| crystal | system | theory | remark | Arrhenius parameter E_a of molecular desorption at 400 °C [eV] | log10(k_des/s⁻¹) for molecular desorption at 250 °C | log10(k_des/s⁻¹) for molecular desorption at 400 °C | log10(k_des/s⁻¹) for molecular desorption at 550 °C |
|---|---|---|---|---|---|---|---|
| bare Mo(110) | MoCl5 adsorbed on a full inhibitor layer of hexanethiol (bound by HexSH → C6H13* + S* + ½ H2; 2.6 per nm²), 1.54 nm² cell | transition-state theory on optB88-vdW//r2SCAN+rVV10 | not checked against measurements; the adsorbed precursor is ionized, so this holds only at about one per cell; with estimated vibrations | 1.75 | -0.1 | 3.7 | 6.1 |